First-principles data

[r2SCAN meta-GGA] amorphous InGaZnO4 (cooled at 270 K/ps), O atom (bonded to 2 In and 1 Zn; to 2 In and 2 Zn without the defect; 3.19 Å from the defect) at interstitial H (charge -1; as H on metal; nearest metals Zn at 1.6 Å, In at 1.8 Å, Zn at 3.0 Å, Ga at 3.2 Å and In at 3.3 Å) (remark: not checked against measurements; a learned potential made the glass; usually not the lowest form at this charge; includes a lasting rearrangement of the glass; without the cell's charged background, about 0.2 eV higher per unit of positive charge; with the core hole its sign may differ): O 1s binding energy shift without final-state effects, relative to the O average in the defect-free film = -0.52 eV, O 1s BE shift (initial state only, same atom, defective minus pristine) = -0.03 eV